Computed values

According to r²SCAN+rVV10, C14H8Cl2CuO4 (P21/c) has a net moment of 0.00 μB/atom.
At the DFT-r2SCAN level, IrMnLaGe2 (I-4m2) shows a net moment of 0.00 μB/atom.
At the DFT-r2SCAN level, Rb2NaAmF6 (I4/m) shows a net moment of 0.60 μB/atom.
At the r²SCAN+rVV10 level, PuNpI6 (C2/c) shows a net moment of 1.12 μB/atom.
At the r²SCAN+rVV10 level, TcNa3Cl8 (C222) shows a net moment of 0.17 μB/atom.
According to DFT-r2SCAN, Ga2Ba5As (I4/mcm) has a net moment of 0.28 μB/atom.
At the r²SCAN+U level, Ta4FeCoO12 (Cmmm) shows a net moment of 0.00 μB/atom.
At the DFT-r2SCAN level, Sc5GaSb2 (I4/mcm) shows a net moment of 0.50 μB/atom.